Computed values

Q: What does r²SCAN+rVV10 give for SiF4 on clean Si(100)-p(2×2) with buckled dimers (associative (non-dissociative) adsorption at 0.85 nm⁻²) (remark: at best metastable, as a reacted form is lower in r2SCAN+rVV10)?
A: The shortest nonbonded distance from adsorbate F to surface Si is 3.29 Å and the largest change in Si-F bond length on adsorption is 0.006 Å.